DFT results

[r²SCAN+rVV10] borophosphosilicate glass with three B and two P to 14 Si (modelled as Si28B6P4O75), one Ne atom, at one cell's bottleneck, in a ring of 5 Si, 1 B, 1 P and 7 O atoms, centred 2.04 Å from the nearest atom of the undisturbed glass, closest contact Ne to O 2.45 Å, at the transition state (remark: the glass is a bond-switching model; the top is approximate, as no saddle converged): harmonic wavenumber ν̃ of the highest-frequency guest mode in a rigid glass matrix = 240 cm^-1, guest harm. vib. freq. (2nd highest, glass fixed) = 140 cm^-1
[rev-vdW-DF2] surface-bound MoOCl₃ on (101̄1)-oriented hexagonal MoSi₂ with silicon termination (remark: this method missed its lab check on binding energies; some starts fell apart, so it may be short-lived): harmonic Gibbs free energy of adsorption at 10 Pa and 200 °C = -1.60 eV, harmonic Gibbs free energy of adsorption at 10 Pa and 300 °C = -1.29 eV, harmonic Gibbs free energy of adsorption at 10 Pa and 400 °C = -0.99 eV
[transition-state theory on HSE06-D3(BJ)//r²SCAN+rVV10 with a CCSD(T) cluster correction] α-cristobalite SiO2(101) with 4.9 single silanols per nm², etch step (*O)3Si(SH) + HF(g) → (*O)2SiF(SH) + *OH (HF breaking the Si-O back bond), 1.63 nm² cell (remark: r2SCAN+rVV10 missed its lab check on barriers): log10 reaction rate (s⁻¹ per free site, from gas, 1 Torr, 25 °C) = -15.0, log10 reaction rate (s⁻¹ per free site, from gas, 1 Torr, 250 °C) = -7.7, log10 reaction rate (s⁻¹ per free site, from gas, 1 Torr, 600 °C) = -3.7, log10 of the rate constant in s⁻¹ for passage from the adsorbed state through the TS at 25 °C = -13.0, log10 of the rate constant in s⁻¹ for passage from the adsorbed state through the TS at 250 °C = -2.3, log10 of the rate constant in s⁻¹ for passage from the adsorbed state through the TS at 600 °C = 3.3
[r²SCAN+rVV10] freestanding (011)-oriented ZrO₂ thin film 8 cation layers thick, cut from the ferroelectric orthorhombic Pca2_1 phase, P ∥ c, F⁻(ads) on the P+ face and substitutional F_O on the P− face, 2 of each per 38 Å² cell (remark: not checked against measurements; it may have no barrier to the lower form; only metastable): average bond distance in metal layer 1 counting from the positively polarised surface = 2.085 angstrom, average bond distance in metal layer 2 counting from the positively polarised surface = 2.144 angstrom, average bond distance in metal layer 3 counting from the positively polarised surface = 2.146 angstrom, average bond distance in metal layer 4 counting from the positively polarised surface = 2.159 angstrom, average bond distance in metal layer 5 counting from the positively polarised surface = 2.161 angstrom, average bond distance in metal layer 6 counting from the positively polarised surface = 2.151 angstrom
[PBEsol] S substituting for Al at the coincidence interface of Al3Sc(111) with Ti-terminated TiN(111), one solute atom per 0.87 nm², matched at 1:4 surface cells, rotated by 0°, TiN strained by -3.4% and -3.4% (remark: the same calculation in r2SCAN missed its lab check; an idealized interface, with no sites tried inside the TiN; the conductor would break within itself first): Rice-Wang embrittlement energy per solute atom, signed negative for embrittlers and positive for cohesion enhancers, solute ending up on the Al₃Sc fracture surface = -0.81 eV
[HSE06] Sn on Ga's site in free-standing monolayer GaTe (remark: not checked against measurements): formation energy when neutral (from α-Sn and solid Ga) = 1.51 eV
[r²SCAN on r²SCAN+rVV10 geometries] amorphous Hf2Si2O5N2, reaction Hf-N + H2O → Hf-OH + H-N of one molecule with one Hf-N bond, at one 2.12 Å bond picked as typical, with the attacked Hf bonded to 3 O and 2 N, and the leaving N to 1 Si and 2 Hf at angles of 99° and 135° to the bond (remark: the same calculation in r2SCAN+rVV10 missed its lab check on reaction energies; a learned potential made the glass; other bonds change too; the search is unsure in glasses with a metal; the attacked bond doesn't fully break): energy of the product minus that of the free molecule plus the empty glass = 0.44 eV
[optB88-vdW//rev-vdW-DF2] layer of adsorbed CH on silicon-terminated Mo₃Si (110), surface cell area 1.35 nm² (remark: not checked against measurements): average formation energy per adsorbate at a coverage of 0.7 nm⁻², relative to gas-phase CH₄ and H₂ = 1.31 eV, average formation energy per adsorbate at a coverage of 3.0 nm⁻², relative to gas-phase CH₄ and H₂ = 1.30 eV, average formation energy per adsorbate at a coverage of 5.9 nm⁻², relative to gas-phase CH₄ and H₂ = 1.37 eV, average formation energy per adsorbate at a coverage of 8.9 nm⁻², relative to gas-phase CH₄ and H₂ = 1.45 eV, average formation energy per adsorbate at a coverage of 11.8 nm⁻², relative to gas-phase CH₄ and H₂ = 1.53 eV